First-principles data

WIrP [Pnma, No. 62] by r2SCAN => bulk elastic modulus 276 GPa
Ba$_{3}$Sr$_{3}$As$_{2}$P$_{4}$ [P-62m, No. 189] by r2SCAN+rVV10 => number of electrons in occupied 5p states per Ba atom 6.0, DOS-weighted average of E − E$_{VBM}$ over occupied Ba 5p states -12.90 eV, number of electrons in occupied 4s states per As atom 1.7, DOS-weighted average of E − E$_{VBM}$ over occupied As 4s states -9.79 eV, number of electrons in occupied 4p states per As atom 4.5, DOS-weighted average of E − E$_{VBM}$ over occupied As 4p states -1.77 eV